{"compound": "HCN(ads) → CH(ads) + N(ads) on Al-terminated RuAl(100)", "method": "harmonic transition-state theory on RPBE//rev-vdW-DF2", "log10 of the rate constant of the forward reaction in s⁻¹ at 200 °C": -4.0, "log10 of the rate constant of the forward reaction in s⁻¹ at 300 °C": -0.9, "log10 of the rate constant of the forward reaction in s⁻¹ at 400 °C": 1.3, "log10 of the reverse rate coefficient in s⁻¹ per surface site at 300 °C, for unit coverages of the reacting species": -0.5, "log₁₀ of the surface reaction probability per collision from the gas phase at 300 °C": -11.6}
{"compound": "hydrogen transfer from adsorbed SiH3Cl to the Si-terminated (10-11) surface of hexagonal MoSi2 to form adsorbed SiH2Cl", "method": "r2SCAN+rVV10//rev-vdW-DF2", "remark": "the same calculation in rev-vdW-DF2 missed its lab check; the saddle is mainly another motion than the bond's breaking; further bonds break past the saddle", "reaction barrier measured from the adsorbed reactant [eV]": 0.25, "Ea,app (from the gas-phase reactant) [eV]": -0.09}
{"compound": "neon–rhenium neutral-atom pair in isolation", "system": "lowest electronic state identified", "method": "scalar-relativistic r2SCAN", "excitation energy from the lowest to the next electron configuration found at 1.3 Å [eV]": 0.71, "excitation energy from the lowest to the next electron configuration found at 1.4 Å [eV]": 0.73, "excitation energy from the lowest to the next electron configuration found at 1.5 Å [eV]": 0.62, "excitation energy from the lowest to the next electron configuration found at 1.6 Å [eV]": 0.16, "excitation energy from the lowest to the next electron configuration found at 1.8 Å [eV]": 0.81}
{"compound": "Cu", "space_group": "Fm-3m", "system": "O-O pair (interstitial O), 108-site supercell, 3.73 Å apart, sharing 1 host neighbour, each O beside 6 Cu", "method": "r2SCAN", "relaxation volume change ΔV_rel on pairing [Å^3]": 0.4, "largest displacement among the host lattice atoms [angstrom]": 0.25, "QTAIM atomic charge q(O) [e]": -1.13, "shortest O-Cu interatomic distance [angstrom]": 1.87}
{"compound": "C2H6/δ-Ni2Si(100) (Ni-terminated, axes b < a < c)", "method": "detailed balance with unit sticking on optB88-vdW//rev-vdW-DF2", "remark": "the same calculation in rev-vdW-DF2 missed its lab check on binding energies", "log10 k_des (s⁻¹) at 200 °C": 10.8, "log10 k_des (s⁻¹) at 300 °C": 11.4, "log10 k_des (s⁻¹) at 400 °C": 11.8}
{"compound": "bare (0001) face of alpha-phase Al2O3", "system": "etch step *AlCl2 + HCl(g) → *AlCl2-Cl + H (on 1 O) (HCl splitting its H-Cl bond; once the site has reacted with 2 HCl), 1.37 nm^2 surface supercell", "method": "RPBE//r2SCAN+rVV10", "remark": "not checked against measurements; other bonds change too", "energy change from the separated reactants to the product [eV]": -2.37}
{"compound": "bare Ta(110)", "system": "O atom (bonded to H and C, and to 2 Ta of the surface) of intact adsorbed MeOH, coverage 0.81 per nm²", "method": "r2SCAN ΔSCF on r2SCAN+rVV10 geometries", "remark": "at best metastable, as a reacted form is lower", "O 1s XPS peak position on a Fermi-referenced binding-energy scale calibrated with one measured line [eV]": 533.81}
{"compound": "β-Si3N4 (0001) surface without adsorbates", "system": "N atom (bonded to 2 C and Hf) of intact adsorbed Hf(NMe2)4, adsorbate coverage of 0.67 per nm²", "method": "PBEsol ΔSCF on r2SCAN+rVV10 geometries", "remark": "not checked against measurements; the surface is metastable, as it has a lower form; partly dissociated, with a bond stretched by over 18%", "shift of the nitrogen 1s binding energy from that of nitrogen bonded to 2 C and one Hf in tetrakis(dimethylamino)hafnium vapour [eV]": 0.46}
{"compound": "Ta2N", "space_group": "No. 162", "system": "vacancy-assisted Ti migration, replacing tantalum, with a tantalum-site vacancy as its partner", "method": "PBEsol on r2SCAN geometries", "remark": "the same calculation in r2SCAN missed its lab check", "Ea for diffusion at constant cv [eV]": 3.56}
{"compound": "wurtzite ZnO", "space_group": "P63mc", "system": "Ga on Zn's site next to a vacancy of Zn, charge 0, spin 1/2, about C1 symmetry, nucleus: Ga with 4 O at 1.80 to 1.90 Å, part of the defect, 4.77 Å from the atom with the most spin", "method": "PBEsol on HSE06 geometries", "⁶⁹Ga quadrupole coupling constant [MHz]": -20.6, "spin density integrated over the atom's Voronoi cell [electrons]": 0.000}
{"compound": "glassy InGaZnO4", "system": "O atom (bonded to 1 In, 1 Ga and 2 Zn; 2.62 Å from the defect) at interstitial H (charge -1; as H on metal; nearest metals Zn at 1.7 Å, Ga at 1.8 Å, Zn at 2.7 Å, Ga at 2.9 Å and Zn at 3.0 Å)", "method": "r2SCAN", "remark": "such values missed their lab check; a learned potential made the glass; usually not the lowest form at this charge", "nuclear quadrupole coupling constant C_Q of ¹⁷O [MHz]": 2.46, "quadrupolar asymmetry": 0.39}
{"compound": "gas-phase reaction SbHCl2 → SbCl2 + H", "method": "r2SCAN-D4//PBE0-D3(BJ)", "reaction enthalpy for bond cleavage at 298 K [kJ/mol]": 249.9}